Calculated properties

MnZn3Te4 [P-42m] by PBEsol -> unit cell dimension a 6.104 Å, unit-cell edge length c 6.077 Å
Nb2BAs [P63/mmc] by SevenNet-0 (machine-learned potential) -> B_0 193 GPa